Formula, Space group, Functional, Shear modulus of elasticity [GPa], Elastic modulus (E) [GPa], Poisson's coefficient ν, Density ρ [g/cc], K [GPa], Universal anisotropy, measured
ordered Hf0.5Zr0.5, Pmma, r²SCAN, 51.5, 132, 0.29, 9.77, 103, 0.04, -
InGeSe3, P-31m, r2SCAN+rVV10, 17.8, 45.2, 0.27, 5.50, 25.9, 4.1, -
Fe2Pd4Pt3, C2/m, r²SCAN, 68.1, 184, 0.35, 14.2, 209, 1.1, -
YSc2HfP4, P2/m, r²SCAN, 77.2, 188, 0.21, 5.14, 110, 0.37, -
Sc3Rh2Al, P4/mmm, r²SCAN, 48.7, 128, 0.32, 5.82, 116, 0.71, -
Ba2GeSe4, P21/m, r2SCAN+rVV10, 15.8, 40.5, 0.29, 5.13, 30.5, 1.8, -
La5Zn, P4/mmm, r²SCAN, 17.3, 43.2, 0.25, 6.10, 29.0, 1.9, -
Ti4BN2, Cmcm, r²SCAN, 147, 365, 0.24, 4.98, 232, 0.11, -
Zr4RuCu, P4/mmm, r²SCAN, 56.4, 147, 0.31, 7.60, 126, 0.25, -
Ag3SnSe3, R-3, r²SCAN, 17.2, 45.2, 0.31, 6.78, 39.9, 1.7, -
CuPdO2, Pmna, r²SCAN, 41.4, 115, 0.39, 7.25, 166, 2.7, -
ZrNi5P2, Immm, r²SCAN, 84.5, 223, 0.32, 7.63, 205, 0.45, -
calcium triflate, R-3, r2SCAN+rVV10, 6.3, 15.2, 0.21, 2.28, 7.1, 1.4, -
Hf2ZrIrN, Cmcm, r²SCAN, 91.8, 238, 0.30, 13.2, 193, 0.38, -
Sc6Al2O, Fm-3m, r²SCAN, 43.6, 112, 0.28, 3.28, 83.9, 1.3, -
AuSn4Sb5, I4/mmm, r2SCAN+rVV10, 27.0, 71.1, 0.32, 7.81, 64.8, 2.9, -
manganese tantalate, P42/mnm, r2SCAN+U, 88.8, 232, 0.30, 8.00, 194, 1.3, "MnTa2O6 (tantalite, Pbcn): density = 8.1 g/cm³"
YPtCu4, F-43m, r²SCAN, 49.6, 134, 0.35, 10.4, 144, 0.01, -
ordered CaMg0.2Zn0.8, P4/mmm, r²SCAN, 22.8, 55.7, 0.22, 3.14, 33.8, 0.94, -
AgMo6S8, R-3, r²SCAN, 30.7, 81.9, 0.33, 5.69, 76.1, 2.6, -
ScRhInAl4, P4/mmm, r²SCAN, 62.7, 157, 0.25, 4.95, 105, 0.14, -
Rb4Nb2OS10, Pca21, r2SCAN+rVV10, 9.4, 24.6, 0.30, 3.20, 20.5, 0.07, -
Nb5VRu4, C2/m, r²SCAN, 91.0, 241, 0.32, 9.72, 227, 0.08, -
Ba2AuN, R-3m, r2SCAN+rVV10, 18.7, 49.1, 0.31, 7.32, 42.7, 1.6, -